Computed values

1. 4H-SiC (P63mc), F–vacancy defect pair (F_C–v_C), energetically preferred configuration in each charge state: HSE (remark: not checked against measurements) relaxation volume for q = -1, E_F at the VBM 3.6 Å³, relaxation volume ΔV_rel of the -1 charge state, Fermi energy at the conduction band edge 3.2 Å³, strain derivative of the defect formation energy, dE_f/dε, for biaxial tension in the (001) plane, q = -1, E_F at the VBM -60 meV/%, lowest slope of formation energy vs. tensile strain among defect orientations, uniaxial stress along [100], charge -1, Fermi level at the valence band maximum -102 meV/%, maximum strain derivative of the defect formation energy over orientations, uniaxial tension along [100], charge state -1, Fermi level at the VBM 26 meV/%
2. InGaZnO4 (P2/m), substitutional Rh impurity at the Ga site (Rh_Ga), chemically ordered cations, lowest-energy relaxed structure in each charge state: HSE (remark: not checked against measurements) relaxation volume for q = +1, E_F at the VBM 5.3 Å³, relaxation volume ΔV_rel of the +1 charge state, Fermi energy at the conduction band edge 8.9 Å³
3. cubic diamond (C), substitutional O (O_C), energetically preferred configuration in each charge state: HSE relaxation volume for q = +1, E_F at the VBM 2.6 Å³, relaxation volume ΔV_rel of the +1 charge state, Fermi energy at the conduction band edge 3.5 Å³, strain derivative of the defect formation energy, dE_f/dε, for biaxial tension in the (001) plane, q = +1, E_F at the VBM -135 meV/%, lowest slope of formation energy vs. tensile strain among defect orientations, uniaxial stress along [110], charge +1, Fermi level at the valence band maximum -143 meV/%, maximum strain derivative of the defect formation energy over orientations, uniaxial tension along [110], charge state +1, Fermi level at the VBM 10 meV/%
4. o-HfO2 (Pca21), N–Si defect pair (N_O–Si_Hf), energetically preferred configuration in each charge state: r²SCAN (remark: not checked against measurements) relaxation volume for q = +3, E_F at the VBM -1.7 Å³, relaxation volume ΔV_rel of the +3 charge state, Fermi energy at the conduction band edge 3.6 Å³, strain derivative of the defect formation energy, dE_f/dε, for biaxial tension in the (001) plane, q = +3, E_F at the VBM -44 meV/%, dE_f/dε (uniaxial stress ∥ [100], tensile ε > 0, q = +3, E_F = E_VBM) -19 meV/%
5. hexagonal La2O3 (P-3m1), Zn on La's site next to a vacancy of La, in the lowest form on its migration path: HSE (remark: the pair may not be bound; a rival form or path lies close; not checked against measurements) relaxation volume for q = -4, E_F at the VBM 5.9 Å³, relaxation volume ΔV_rel of the -4 charge state, Fermi energy at the conduction band edge 2.6 Å³
6. W (Im-3m), interstitial P atom (P_i), most stable position, P coordination: 6 W: r²SCAN (remark: rough, from a coarse k-mesh) defect relaxation volume 19.0 Å³
7. Ir (Fm-3m), interstitial Br atom (Br_i), most stable position, Br coordination: 4 Ir: r²SCAN (remark: rough, from a coarse k-mesh) defect relaxation volume 29.1 Å³
8. B2 NiAl (Pm-3m), Be on Al's site: GGA-PBEsol (remark: not checked against measurements) defect relaxation volume -5.3 Å³, dE_f/dε for biaxial strain in the (001) plane, tension positive 40 meV/%, strain coefficient of the formation energy for uniaxial stress along [100], tension positive 12 meV/%
9. Si (Fd-3m), aluminum replacing silicon at the intrinsic stacking fault on the (111) plane, q = 0, including its carrier, as in heavily doped material: r2SCAN (VASP) relaxation volume far from the fault 5.2 Å³
10. wurtzite ZnO (P63mc), Ga on Zn's site next to a vacancy of Zn, in the lowest form on its migration path: r²SCAN (remark: a rival form or path lies close; not checked against measurements) relaxation volume for q = -1, E_F at the VBM -1.0 Å³, relaxation volume ΔV_rel of the -1 charge state, Fermi energy at the conduction band edge -2.6 Å³
11. zinc-blende BN, C–H defect pair (C_B–H_i), energetically preferred configuration in each charge state: DD-r2SCAN (remark: not checked against measurements) relaxation volume for q = -2, E_F at the VBM 10.8 Å³, relaxation volume ΔV_rel of the -2 charge state, Fermi energy at the conduction band edge 9.5 Å³, min. slope of formation energy vs. (001) biaxial tensile strain across orientational variants of the defect, q = -2, E_F = VBM -550 meV/%, max. slope of formation energy vs. (001) biaxial tensile strain across orientational variants of the defect, q = -2, E_F = VBM -199 meV/%, lowest slope of formation energy vs. tensile strain among defect orientations, uniaxial stress along [110], charge -2, Fermi level at the valence band maximum -340 meV/%, maximum strain derivative of the defect formation energy over orientations, uniaxial tension along [110], charge state -2, Fermi level at the VBM 23 meV/%
12. baddeleyite (ZrO2), substitutional Os impurity at the Zr site (Os_Zr), energetically preferred configuration in each charge state: HSE (remark: not checked against measurements) relaxation volume for q = -1, E_F at the VBM -0.4 Å³, relaxation volume ΔV_rel of the -1 charge state, Fermi energy at the conduction band edge 0.1 Å³
13. Al3Sc (Pm-3m), interstitial S atom (S_i): r²SCAN (remark: a host atom left its site as it relaxed) relaxation volume in a 216-site supercell 22.5 Å³, d_min(defect–Al) 2.23 Å
14. HfSiO4 (I41/amd), F on O's site, in its lowest form at each charge: HSE (remark: not checked against measurements) relaxation volume for q = +1, E_F at the VBM 1.2 Å³, relaxation volume ΔV_rel of the +1 charge state, Fermi energy at the conduction band edge 5.1 Å³, strain derivative of the defect formation energy, dE_f/dε, for biaxial tension in the (001) plane, q = +1, E_F at the VBM -19 meV/%, lowest slope of formation energy vs. tensile strain among defect orientations, uniaxial stress along [100], charge +1, Fermi level at the valence band maximum -40 meV/%, maximum strain derivative of the defect formation energy over orientations, uniaxial tension along [100], charge state +1, Fermi level at the VBM 21 meV/%
15. HfZrO4 (Pc), F on O's site next to a vacancy of O, an ordered alloy, in its lowest form at each charge: DD-r2SCAN (remark: not checked against measurements) relaxation volume for q = +1, E_F at the VBM -1.4 Å³, relaxation volume ΔV_rel of the +1 charge state, Fermi energy at the conduction band edge 0.7 Å³, strain derivative of the defect formation energy, dE_f/dε, for biaxial tension in the (001) plane, q = +1, E_F at the VBM -4 meV/%, dE_f/dε (uniaxial stress ∥ [100], tensile ε > 0, q = +1, E_F = E_VBM) -18 meV/%
16. wurtzite AlN (P63mc), S–vacancy defect pair (S_N–v_N), in the most stable geometry along its diffusion pathway: r²SCAN (remark: the pair may not be bound; a rival form or path lies close; a doubtful electronic state; not checked against measurements) relaxation volume for q = +2, E_F at the VBM 11.9 Å³, relaxation volume ΔV_rel of the +2 charge state, Fermi energy at the conduction band edge 25.4 Å³